Computed values

[LDA] layered hexagonal (held flat) AlN with Sc on 27.1% of the cation sites, stress-free, one quasi-random Al35Sc13N48 cell: lattice constant a = 3.384 Å, lattice constant c = 4.204 Å